Calculated properties

the reaction Rh(acac)(CO)2* → Rh(CH3C(O)CHC(CH2)O)(CO)2* + H* on Rh(211) precovered with 1.7 acac per nm² (1.78 nm² cell, acac: acetylacetonate) was studied in rev-vdW-DF2, where its C-H distance in the transition state (breaking bond) equals 1.64 Å, its magnitude of the transition state's imaginary frequency (rigid slab) equals 560 cm-1, its net Bader charge on the adsorbate in the transition state equals -0.88 e and its zero-point correction to the forward barrier equals -0.25 eV.

the reaction SiH3CH3* → SiH2CH3* + H* on Ru/Si-terminated CsCl-type RuSi(110) precovered with 8.2 CH3 per nm² (0.97 nm² cell) was studied in optB88-vdW//rev-vdW-DF2 (remark: not checked against measurements; the surface itself rearranges; the layer rearranges into a higher form than its reference, and a lower one may exist), where its reaction energy (each species adsorbed separately) equals -0.27 eV.